Computed values

When RuHfBr6 [No. 162] is calculated with rVV10, the incompressibility is 18 GPa.
When SrHg2Al2 [I4/mmm] is calculated with DFT-PBEsol, the incompressibility is 63 GPa.
When LiZr3 [Cmcm] is calculated with PET-MAD-S 1.6 (machine-learned potential), the incompressibility is 60 GPa.
When PtIrMo [No. 107] is calculated with DFT-PBEsol, the incompressibility is 308 GPa.